First-principles data

An O atom (bonded to 1 Ga and 2 Zn; 1.92 Å from the defect) at interstitial H (charge +1; as a hydroxyl; nearest metals Ga at 2.4 Å, Zn at 2.5 Å, In at 2.6 Å, In at 2.8 Å and Zn at 3.4 Å) in amorphous indium gallium zinc oxide with an atomic ratio of In:Ga:Zn = 1:4:1 was studied in r²SCAN (remark: not checked against measurements; a learned potential made the glass; without the cell's charged background, about 0.2 eV higher per unit of positive charge; with the core hole its sign may differ), where its initial-state O 1s binding-energy shift (relative to its element's mean in the defect-free film) equals -0.04 eV and its initial-state O 1s binding-energy shift (relative to the same atom without the defect) equals 0.32 eV.
Within r²SCAN, an O atom (bonded to 1 In and 3 Ga; 3.14 Å from the defect) at an O vacancy holding one H (charge -1; as H on metal; the missing O was bonded to 2 In, 1 Ga and 1 Zn; nearest metals In at 1.8 Å, Zn at 1.9 Å, Ga at 2.3 Å, In at 2.6 Å and Zn at 3.0 Å) in amorphous InGaZnO4 (a-InGaZnO4) (remark: not checked against measurements; a learned potential made the glass; it may ionize in a larger cell; metals trap two of the electrons, and in HSE06 such forms are almost never as stable as charge +1; without the cell's charged background, about 0.2 eV higher per unit of positive charge; with the core hole its sign may differ) is found to have an initial-state O 1s binding-energy shift (relative to its element's mean in the defect-free film) of 0.37 eV and an initial-state O 1s binding-energy shift (relative to the same atom without the defect) of 0.03 eV.
Within r²SCAN, an O atom (bonded to 1 In and 2 Ga; 3.83 Å from the defect) at interstitial H (charge -1; as a hydroxyl; nearest metals Ga at 2.2 Å, Ga at 2.3 Å, Ga at 2.3 Å, Ga at 2.6 Å and Ga at 2.7 Å) in amorphous indium-gallium oxide (1:5 In:Ga) (remark: not checked against measurements; a learned potential made the glass; metals trap two of the electrons, and in HSE06 such forms are almost never as stable as charge +1; includes a lasting rearrangement of the glass; without the cell's charged background, about 0.2 eV higher per unit of positive charge; with the core hole its sign may differ) is found to have an initial-state O 1s binding-energy shift (relative to its element's mean in the defect-free film) of -0.14 eV and an initial-state O 1s binding-energy shift (relative to the same atom without the defect) of -0.04 eV.
Within r²SCAN, an O atom (bonded to 4 In; 2.29 Å from the defect) at an O vacancy (charge +2; the missing O was bonded to 2 In and 1 Ga; nearest metals Ga at 2.0 Å, In at 2.0 Å, In at 2.5 Å, In at 3.4 Å and In at 3.4 Å) in amorphous indium-gallium oxide (2:1 In:Ga) (remark: not checked against measurements; a learned potential made the glass; without the cell's charged background, about 0.2 eV higher per unit of positive charge; with the core hole its sign may differ) is found to have an initial-state O 1s binding-energy shift (relative to its element's mean in the defect-free film) of 0.60 eV and an initial-state O 1s binding-energy shift (relative to the same atom without the defect) of 0.66 eV.
An O atom (bonded to 3 In and 1 Zn; to 2 In and 1 Zn without the defect; 3.74 Å from the defect) at interstitial H (charge +1; as a hydroxyl; nearest metals Zn at 2.3 Å, Zn at 2.5 Å, In at 2.6 Å, In at 2.8 Å and In at 2.8 Å) in amorphous indium gallium zinc oxide with an atomic ratio of In:Ga:Zn = 3:1:1 was studied in r²SCAN (remark: not checked against measurements; a learned potential made the glass; includes a lasting rearrangement of the glass; without the cell's charged background, about 0.2 eV higher per unit of positive charge; with the core hole its sign may differ), where its initial-state O 1s binding-energy shift (relative to its element's mean in the defect-free film) equals -0.03 eV and its initial-state O 1s binding-energy shift (relative to the same atom without the defect) equals -0.04 eV.
Within r²SCAN, an O atom (bonded to 3 Zn; to 4 Zn without the defect; 1.71 Å from the defect) at an O vacancy holding two H (charge +2; as one H on metal and a hydroxyl; the missing O was bonded to 4 Zn; nearest metals Zn at 1.9 Å, Zn at 2.0 Å, Zn at 2.2 Å, Zn at 2.4 Å and Zn at 2.7 Å) in amorphous In-Zn oxide (In:Zn = 1:5) (remark: not checked against measurements; a learned potential made the glass; without the cell's charged background, about 0.2 eV higher per unit of positive charge; with the core hole its sign may differ) is found to have an initial-state O 1s binding-energy shift (relative to its element's mean in the defect-free film) of 0.12 eV and an initial-state O 1s binding-energy shift (relative to the same atom without the defect) of 0.13 eV.
An O atom (bonded to 3 Ga; 2.66 Å from the defect) at an O vacancy holding one H (charge +1; as H on metal; the missing O was bonded to 2 Ga and 1 Zn; nearest metals Ga at 1.8 Å, Ga at 2.2 Å, Zn at 2.4 Å, Ga at 2.9 Å and Ga at 3.1 Å) in amorphous gallium-zinc oxide (5:1 Ga:Zn) was studied in r²SCAN (remark: not checked against measurements; a learned potential made the glass; without the cell's charged background, about 0.2 eV higher per unit of positive charge; with the core hole its sign may differ), where its initial-state O 1s binding-energy shift (relative to its element's mean in the defect-free film) equals 0.68 eV and its initial-state O 1s binding-energy shift (relative to the same atom without the defect) equals -0.01 eV.
An O atom (bonded to 1 Ga and 2 Zn; 3.53 Å from the defect) at interstitial H (charge -1; as H on metal; nearest metals Zn at 1.6 Å, Zn at 1.8 Å, Ga at 3.1 Å, Ga at 3.2 Å and Zn at 3.3 Å) in amorphous Ga-Zn oxide (Ga:Zn = 1:1) was studied in r²SCAN (remark: not checked against measurements; a learned potential made the glass; usually not the lowest form at this charge; without the cell's charged background, about 0.2 eV higher per unit of positive charge; with the core hole its sign may differ), where its initial-state O 1s binding-energy shift (relative to its element's mean in the defect-free film) equals -0.81 eV and its initial-state O 1s binding-energy shift (relative to the same atom without the defect) equals 0.14 eV.
Within r²SCAN, an O atom (bonded to 2 In and 2 Ga; 3.54 Å from the defect) at an O vacancy holding two H (charge 0; as two H on metals; the missing O was bonded to 1 In and 2 Ga; nearest metals Ga at 2.1 Å, In at 2.1 Å, Ga at 2.4 Å, Ga at 3.2 Å and In at 3.7 Å) in amorphous indium gallium zinc oxide with an atomic ratio of In:Ga:Zn = 3:2:1 (remark: not checked against measurements; a learned potential made the glass; with the core hole its sign may differ) is found to have an initial-state O 1s binding-energy shift (relative to its element's mean in the defect-free film) of 0.55 eV and an initial-state O 1s binding-energy shift (relative to the same atom without the defect) of 0.08 eV.
Within r²SCAN, an O atom (bonded to 1 In and 3 Zn; 3.17 Å from the defect) at interstitial H (charge +1; as a hydroxyl; nearest metals Ga at 2.4 Å, Zn at 2.6 Å, Zn at 2.6 Å, Ga at 2.8 Å and Zn at 3.1 Å) in amorphous In-Ga-Zn oxide (In:Ga:Zn = 1:3:6) (remark: not checked against measurements; a learned potential made the glass; without the cell's charged background, about 0.2 eV higher per unit of positive charge; with the core hole its sign may differ) is found to have an initial-state O 1s binding-energy shift (relative to its element's mean in the defect-free film) of -0.47 eV and an initial-state O 1s binding-energy shift (relative to the same atom without the defect) of 0.11 eV.
An O atom (neighbours Ga at 1.86 Å (which has 4 O), Ga at 1.88 Å (4 O), In at 2.10 Å (6 O); 2.23 Å from the defect) at an O vacancy (charge 0; the missing O was bonded to 3 In and 1 Ga; nearest metals In at 1.7 Å, Ga at 2.1 Å, In at 2.3 Å, In at 2.4 Å and Ga at 3.0 Å) in amorphous indium-gallium oxide (1:2 In:Ga) was studied in r²SCAN (remark: not checked against measurements; a learned potential made the glass; with the core hole its sign may differ), where its initial-state O 1s binding-energy shift (relative to its element's mean in the defect-free film) equals 0.57 eV and its initial-state O 1s binding-energy shift (relative to the same atom without the defect) equals 0.68 eV.
Within r²SCAN, an O atom (bonded to 3 In and 1 Zn; 3.34 Å from the defect) at interstitial H (charge -1; as a hydroxyl; nearest metals Zn at 2.5 Å, Zn at 2.7 Å, In at 2.8 Å, In at 2.8 Å and In at 2.9 Å) in amorphous indium-zinc oxide (5:1 In:Zn) (remark: not checked against measurements; a learned potential made the glass; it may ionize in a larger cell; metals trap two of the electrons, and in HSE06 such forms are almost never as stable as charge +1; without the cell's charged background, about 0.2 eV higher per unit of positive charge; with the core hole its sign may differ) is found to have an initial-state O 1s binding-energy shift (relative to its element's mean in the defect-free film) of 0.27 eV and an initial-state O 1s binding-energy shift (relative to the same atom without the defect) of 0.01 eV.
Within r²SCAN, an O atom (bonded to 2 In, 1 Ga and 1 Zn; 3.79 Å from the defect) at interstitial H (charge -1; as H on metal; nearest metals Ga at 1.9 Å, In at 1.9 Å, Ga at 3.0 Å, Ga at 3.2 Å and Ga at 3.3 Å) in amorphous In-Ga-Zn oxide (In:Ga:Zn = 2:3:1) (remark: not checked against measurements; a learned potential made the glass; usually not the lowest form at this charge; without the cell's charged background, about 0.2 eV higher per unit of positive charge; with the core hole its sign may differ) is found to have an initial-state O 1s binding-energy shift (relative to its element's mean in the defect-free film) of -0.02 eV and an initial-state O 1s binding-energy shift (relative to the same atom without the defect) of -0.43 eV.
Within r²SCAN, an O atom (bonded to 1 Ga and 2 Zn; to 1 In, 1 Ga and 2 Zn without the defect; 3.46 Å from the defect) at an O vacancy (charge +2; the missing O was bonded to 1 In, 1 Ga and 2 Zn; nearest metals Zn at 2.1 Å, Zn at 2.3 Å, Ga at 2.3 Å, In at 2.6 Å and Ga at 2.9 Å) in amorphous indium gallium zinc oxide with an atomic ratio of In:Ga:Zn = 1:1:4 (remark: not checked against measurements; a learned potential made the glass; without the cell's charged background, about 0.2 eV higher per unit of positive charge; with the core hole its sign may differ) is found to have an initial-state O 1s binding-energy shift (relative to its element's mean in the defect-free film) of 0.24 eV and an initial-state O 1s binding-energy shift (relative to the same atom without the defect) of -0.07 eV.
An O atom (bonded to 1 Ga and 2 Zn; 3.35 Å from the defect) at interstitial H (charge -1; as H on metal; nearest metals Zn at 1.6 Å, Ga at 1.8 Å, Zn at 2.9 Å, Ga at 3.0 Å and Ga at 3.3 Å) in amorphous indium gallium zinc oxide with an atomic ratio of In:Ga:Zn = 1:1:2 was studied in r²SCAN (remark: not checked against measurements; a learned potential made the glass; usually not the lowest form at this charge; includes a lasting rearrangement of the glass; without the cell's charged background, about 0.2 eV higher per unit of positive charge; with the core hole its sign may differ), where its initial-state O 1s binding-energy shift (relative to its element's mean in the defect-free film) equals -0.18 eV and its initial-state O 1s binding-energy shift (relative to the same atom without the defect) equals 0.17 eV.
An O atom (bonded to 3 Ga; 2.76 Å from the defect) (the higher in shift of 2 such) at an O vacancy holding one H (charge +1; as H on metal; the missing O was bonded to 3 Ga; nearest metals Ga at 1.9 Å, Ga at 2.2 Å, Ga at 2.6 Å, Ga at 2.7 Å and Ga at 2.9 Å) in amorphous Ga2O3 (a-Ga2O3) was studied in r²SCAN (remark: not checked against measurements; a learned potential made the glass; without the cell's charged background, about 0.2 eV higher per unit of positive charge; with the core hole its sign may differ), where its initial-state O 1s binding-energy shift (relative to its element's mean in the defect-free film) equals 0.53 eV and its initial-state O 1s binding-energy shift (relative to the same atom without the defect) equals 0.06 eV.